## 4H-SiC (space group P63mc), Si on C's site next to Ti on Si's site, 4H polytype, charge +1, spin 1/2, on the quasi-cubic site of C and the quasi-cubic site of Si, about C3v symmetry
HSE results
spin population summed over all C atoms: 0.29 electrons
spin population summed over all Si atoms: 0.50 electrons
spin population summed over all Ti atoms: 0.21 electrons